1. ClCsI2Pb (space group Pmmm), at 3 gigapascals: WC hole effective mass mh* harmonically averaged over directions 0.319 m0
2. ordered YSc1.5AlIn0.5N4 (space group Pmm2), +1.8% [100]/[010] shear strain: r²SCAN hole effective mass mh* harmonically averaged over directions 0.446 m0, energy relative to the unstrained structure 1.827 meV atom⁻¹, shearing stress (τ) 2.781 GPa